Simulation summary

When pyrite-type silicon diphosphide (Pa$\bar{3}$) is calculated with r2SCAN, the density of states within about 0.4 eV of the Fermi energy is 0.104 states/eV per atom.

Experiment gives CsNO2 (Pm-3m) a formation enthalpy of -369.45 kJ/mol (298.15 K). When CsNO2 (Cm) is calculated with RPA@r2SCAN, the formation energy is -0.97 eV atom⁻¹.

We ran r2SCAN on Pd4S (P-421c) (+3.6% uniaxial strain along [100]) (remark: without LO-TO splitting) and found that its maximum zone-center phonon frequency (no LO-TO splitting) is 307 cm⁻¹.

We ran HSE12s on Al1 Ca1 Pt1 (P$\bar{6}$2m) and found that its density of states within about 0.2 eV of the Fermi energy is 0.335 states/eV per atom.

When KMnTe2 (I-4m2) is calculated with PBEsol+SOC, the density of states within about 0.2 eV of the Fermi energy is 0.403 states/eV per atom, the maximum site-projected spin moment is 3.747 Bohr magnetons and the largest magnitude of the atomic orbital moment μ$_L$ is 0.091 Bohr magnetons.

When GeRu2O6 (P-31m) (on the lattice of PbRu2O6) is calculated with r2SCAN, the lowest zone-centre optic mode frequency (negative when imaginary) is -222.6 cm⁻¹.

When Al2 As4 Sr3 (C2/c) ((100) biaxial strain, ε = +1.5%) is calculated with PET-OMat-S (machine-learned potential), the E$_{strain}$ is 3.135 meV per atom and the average of the two in-plane principal stresses (tension taken as positive) is 1.181 GPa.

In experiments on TaGe2 (CrSi2 type, P6222), the resistivity is 35 μΩ cm (298 K). In experiments on TaGe2 (P6222), the resistivity is 70.5 μΩ cm (298 K). When TaGe2 (P4/nmm) is calculated with PBEsol, the phonon-limited basal-plane resistivity at 300 K is 19.09 μΩ·cm, the phonon contribution to the c-axis resistivity at 300 K is 63.94 μΩ·cm, the electron-phonon coupling strength λ is 0.377 and the electron mean free path λ (300 K) is 6.869 nm.

We ran BEEF-vdW on SrCd2PtPb (I4mm) (remark: doubtful: it includes the strain energy of another functional's geometry) and found that its formation energy is -0.36 eV atom⁻¹.

We ran WC on BaZnAl3 (I-4m2) and found that its density of states within about 0.2 eV of the Fermi energy is 0.358 states/eV per atom.

We ran MACE-MPA-0 (machine-learned potential) on Hf1 O2 Sn3 Zr4 (Fmmm) and found that its cell volume per atom is 20.1 Å3/atom.

We ran SevenNet-l3i5+D3(BJ) (machine-learned potential) on ScBiO2I2 (P4mm) (remark: without LO-TO splitting) and found that its maximum zone-center phonon frequency (no LO-TO splitting) is 489 cm⁻¹.

We ran r2SCAN on Cd1 N1 Y3 (Pm$\bar{3}$m) and found that its VRH Poisson's ratio is 0.199, its aggregate compressional wave velocity V$_P$ is 5.449 km s⁻¹, its transverse wave speed c$_T$ in a polycrystalline solid is 3.340 km s⁻¹ and its Debye temperature from elastic constants is 389.2 K.

When Ir3 Rh1 Ta2 Ti2 (Fmmm) is calculated with AM05 (remark: doubtful: it includes the strain energy of another functional's geometry), the formation energy is -0.65 eV atom⁻¹.

We ran r2SCAN on Ge1 Mg4 Mn4 Si3 (I4mm) (remark: not the ground state) and found that its lattice constant a is 5.449 Å, its c-axis lattice parameter is 12.88 Å, its mass density is 4.114 g cm⁻³, its mean nearest-neighbour distance is 2.547 Å and its average nearest-neighbor distance around Si (CN = 4) is 2.426 Å.

We ran PBEsol on Ir1 Mn1 Ni1 V1 (Pmmm) (under uniaxial strain of +1% in the [100] direction) (remark: doubtful) and found that its magnetic moment is 0.33 μB per atom.

When Ag1 Al4 Si1 (I4$_1$/amd) is calculated with LAK, the density of states within about 0.4 eV of the Fermi energy is 0.276 states/eV per atom.

When strontium orthosilicate (Sr$_2$SiO$_4$) (P2$_1$/m) is calculated with r2SCAN+rVV10, the cell volume per atom is 14.5 Å3/atom.

When Ga2SiSe (I-42d) is calculated with SevenNet-l3i5 (machine-learned potential), the Voigt–Reuss–Hill shear modulus is 19.07 GPa, the Hill-averaged Young's modulus is 51.80 GPa, the C$_{11}$ is 83.66 GPa, the C$_{12}$ is 54.49 GPa, the C$_{13}$ is 48.27 GPa and the C$_{33}$ is 79.90 GPa.

We ran MACE-MPA-0 (machine-learned potential) on orthorhombic barium titanate (shear strain of +4.5% between the [010] and [001] directions) and found that its E$_{strain}$ is 1.463 meV per atom and its shear component of the stress tensor is 0.773 GPa.

We ran PET-MAD-S 1.6 (machine-learned potential) on Sr5Se4Te (I4/m) and found that its formation energy is -2.32 eV atom⁻¹.

When La2 Sc1 Zn3 (P4/mmm) is calculated with PBEsol, the C$_{33}$ is 86.72 GPa, the C$_{44}$ is 35.33 GPa, the orientationally averaged unscreened plasma frequency is 3.905 eV, the basal-plane Drude plasma energy ħω_p is 4.233 eV, the intraband plasma frequency ω$_p$ (E ∥ c) is 3.150 eV and the direction-averaged resistivity scaling figure of merit (ρ$_{0λ}$) is 12.68 10⁻¹⁶ Ω m².

We ran rev-vdW-DF2 on Sr2PbO4-type cadmium stannate ((100) biaxial strain, ε = +1.2%) and found that its computed VBM–CBM gap is 0.54 eV.

We ran HSE06 on Al1 Mn2 Pb1 (I4mm) and found that its cell volume per atom is 15.7 Å3/atom.

When Na2SiN2 (C2/m) (on the lattice of Na2CN2) is calculated with PBEsol, the lowest zone-centre optic mode frequency (negative when imaginary) is -44.66 cm⁻¹, the relative permittivity ε$_r$ (electronic contribution, averaged over directions) is 4.971 and the direction-averaged n(0) is 2.229.

When Ca6Mg2O (Fm-3m) is calculated with r2SCAN (remark: without LO-TO splitting), the maximum zone-center phonon frequency (no LO-TO splitting) is 256 cm⁻¹.

When Nb2 S4 Se3 Te1 W2 (Pm) is calculated with r2SCAN+rVV10, the mass density is 6.974 g cm⁻³, the mean nearest-neighbour distance is 2.494 Å, the lattice constant a is 5.776 Å, the unit-cell edge length b is 3.318 Å, the c-axis lattice parameter is 13.14 Å and the cell angle beta (conventional cell) is 98.56 °.

We ran MS-PBEl on Mg2Cd4SeSTe4 (Cm) and found that its effective mass of electrons is 0.13 m0.

We ran PBEsol on CsCl2 (C2/m) and found that its lowest zone-centre optic mode frequency (negative when imaginary) is 20.26 cm⁻¹.

When rock-salt calcium telluride ((110) biaxial strain, ε = +3%) is calculated with PBEsol on HSE06 bands with spin–orbit coupling, the direction-averaged μ$_e$ at 300 K is 67.39 cm²/(V s), the average in-plane electron mobility at 300 K (strain plane) is 65.69 cm²/(V s), the out-of-plane electron mobility at 300 K under in-plane strain is 70.77 cm²/(V s), the hole mobility μ$_h$ at 300 K (averaged over directions) is 69.37 cm²/(V s), the hole mobility at 300 K averaged over directions in the strained plane is 54.15 cm²/(V s) and the p-type carrier mobility at 300 K, perpendicular to the plane of applied strain is 99.83 cm²/(V s).

When TlSbF4 (C2) (-1% biaxial strain in the (001) plane) is calculated with r2SCAN, the E$_{strain}$ is 0.303 meV per atom and the average of the two in-plane principal stresses (tension taken as positive) is -0.250 GPa.

When Cl1 H1 In1 (Immm) is calculated with DSH, the computed minimum direct energy gap is 4.218 eV.